Calculated properties

gaseous V(SiH3)Cl3 was studied in PBE0-D3(BJ), where its R(V-Si), central atom-ligand equals 2.475 Å, its smallest V-Cl interatomic distance, central atom to ligand equals 2.119 Å, its longest center-to-ligand V-Cl distance equals 2.138 Å, its intrinsic atomic orbital partial charge on the central vanadium equals 1.03 e and its Bader partial charge on the V centre equals 1.49 e.